Computed values

Crystal & Space group & Case & Functional & Remark & Ionization energy [eV] \\
\hline
YSeF & P4/nmm & (100) surface, 11.5 Å film & LDA & - & 5.58 \\
Cd1 Pb4 S3 Se2 (100) & I4mm, tetragonal & 8.4 Å thick & TPSS & - & 4.69 \\
Ni1 Pb1 Th1 (110) & F-43m, cubic & 9.3 Å thick & TM & - & 3.49 \\
In1 S3 Sc1 & - & neutral V$_{\mathrm{S}}$ (next to 1 In and 2 Sc) in a sheet, 20-atom supercell & r2SCAN & doubtful & 6.41 \\
CaGeO3 perovskite & Pnma & (100) surface, 5.3 Å film & PBEsol & - & 5.34 \\
ScInZnSe3 & Cmcm & (110) surface, 3.7 Å film & HSE06 & - & 5.41 \\
Be1 P2 Sr2 (100) & Cmc2$_1$, orthorhombic & 7.9 Å thick & HSE06 & - & 4.22 \\
MgCdHg2Te4 & R3m & (11-20) surface, 6.9 Å film & r2SCAN & - & 5.34 \\